Calculated properties

MnAu2Zn(110) slab [Fm-3m, no. 225], film thickness 4.4 Å | HSE06 | density of electronic states g(E) within roughly 0.2 eV on either side of the Fermi level 0.384 states/eV per atom | largest local spin magnetic moment μ_spin 4.585 μB